monoclinic Ca$_2$TiIrO$_6$ [P2$_1$/c]; DFT-r2SCAN; enthalpy of formation -2.66 eV per atom
monoclinic Cu$_2$CdSnSe$_2$S$_2$ [C2]; DFT-HSE06; enthalpy of formation -0.52 eV per atom
cubic VCr [Pm$\bar{3}$m], no spin; DFT-r2SCAN; enthalpy of formation 0.05 eV per atom
La3Mg5 [Cmmm]; DFT-r2SCAN; enthalpy of formation -0.08 eV per atom
BiMg2O4 [Pmna]; DFT-r2SCAN; enthalpy of formation -2.06 eV per atom
rhombohedral NaCu$_3$Sb$_2$ [R$\bar{3}$m]; DFT-r2SCAN; enthalpy of formation -0.15 eV per atom
tetragonal ScMn$_2$Ga$_5$ [I4/mmm]; DFT-r2SCAN; enthalpy of formation -0.37 eV per atom
monoclinic NiPtGe$_2$ [P2$_1$/m]; DFT-r2SCAN; enthalpy of formation -0.38 eV per atom